[MACE-MPA-0 (machine-learned potential)] FeCoB2 in Imma: enthalpy of formation = -0.36 eV per atom
[TASK] CaMnSb2 in P4/nmm, +1.5% biaxial strain in the (001) plane: maximum local spin moment = 4.324 Bohr magnetons
[TASK] Hg2Cd2Se3Te in P3m1, no. 156: median of the optical transition energies = 4.250 eV
[N12-SX] WCl6 in R-3, +6.75% shear strain between [1-100] and [11-20]: computed energy band gap = 2.83 eV